Calculated properties

At the r2SCAN+rVV10 with independent particles and HSE06's gap, where absorption reaches 1 per μm level, Tc3O8F5 (P-1) shows a photon energy at which absorption reaches 1 per μm of 3.64 eV.
At the r2SCAN+rVV10 level, ordered Cs2TeSe1.5S0.5 (Pc) shows a net moment of 0.00 μB/atom.
At the r2SCAN+rVV10 level, Li2HgSnSe4 (I-42m) shows a volume of 25.7 Å³/atom.
At the DFT-HSE06 level, CuBe2BS4 (I-42m) shows a computed least direct gap of 3.50 eV, a density of 3.22 g/cm³ and an energy above competing phases of 0 meV/atom.